| compound | space group | system | theory | result |
|---|---|---|---|---|
| Ru2IrNi2Al5 | P4mm, no. 99 | [100] axis strained uniaxially by +1.5% | PET-OMat-S (machine-learned potential) | E_strain 1.746 meV atom⁻¹; uniaxial stress (tension positive) 2.859 GPa |
| delafossite ScCuO2 | R-3m, no. 166 | [1-100] axis strained uniaxially by -0.8% | SevenNet-0 (machine-learned potential) | E_strain 0.368 meV atom⁻¹; uniaxial stress (tension positive) -1.120 GPa |
| rock-salt strontium oxide | - | sheared by +1.2% between the [001] and [110] axes | PET-OMAD-S (machine-learned potential) | E_strain 0.399 meV atom⁻¹; τ_shear 0.626 GPa |
| titanium nitride | - | under biaxial strain of +1% in the (001) plane | GFN1-xTB (tight binding) | E_strain 2.542 meV atom⁻¹; mean biaxial stress (tension positive) 3.678 GPa |
| low quartz (silica) | - | [0001] axis strained uniaxially by +1.5% | DFT-LDA | E_strain 0.564 meV atom⁻¹; uniaxial stress (tension positive) 1.478 GPa |
| YSc2InN4 | I-4m2, no. 119 | under biaxial strain of -0.8% in the (001) plane | GGA-PBEsol | E_strain 2.013 meV atom⁻¹; mean biaxial stress (tension positive) -3.137 GPa |
| Tl2CdZnF6 | P4/mmm, no. 123 | under biaxial strain of -1.2% in the (001) plane | r²SCAN | E_strain 2.015 meV atom⁻¹; mean biaxial stress (tension positive) -1.762 GPa |
| Sc2HfTe4 | Cmmm | +1% biaxial strain in the (001) plane | SevenNet-0 (machine-learned potential) | E_strain 1.035 meV atom⁻¹; mean biaxial stress (tension positive) 0.583 GPa |